Computed values

At the DD-PBE0 on HSE06 geometries level, an Au substitutional adjacent to a N substitutional in silicon-I (charge 0, spin 1, about C3v symmetry, nucleus: Si with 4 Si at 2.34 to 2.36 Å, 3.84 Å from the atom with the most spin, mean of 6 alike) (remark: the ground state is unsure; the isotropic part lacks core polarization) shows an A_iso(²⁹Si) of -7.80 MHz and an anisotropic part b of the silicon-29 hyperfine interaction (where A∥ = a + 2b) of -2.11 MHz.